First-principles data

crystal & symmetry & theory & bulk modulus [GPa] \\
\hline
GdRh5H4 & P1 & r2SCAN & 162 \\
RbCd4Sb3 & Cmcm & r²SCAN+rVV10 & 37 \\
BeSi(PO4)2 & C2, No. 5 & r2SCAN & 24 \\
CaNi4B & P6/mmm, No. 191 & PBE & 136 \\